Calculated properties

Q: What does r2SCAN+rVV10 give for SiH2(NMe2)2 adsorbed on a free monolayer of MoS2 (coverage 0.72 per nm², intact)?
A: The shortest nonbonded H···S distance between adsorbate H and surface S is 2.92 angstrom and the largest change in Si–N bond distance upon adsorption is 0.016 angstrom.